Calculated properties

1. Ag2Li2O3 (space group I-4m2, no. 119), bands: r2scan: constrained RPA (on r2SCAN's bands without spin) repulsion U in the frontier d bands by constrained RPA 2.3 eV, ratio U/W of the frontier d bands by constrained RPA 1.53, ratio of the cost of moving an electron between two ions to its orbitals' spread by hopping 1.43
2. infinite-layer FeBaO2: r2SCAN+U density 5.91 g/cm³, energy above competing phases 50 meV/atom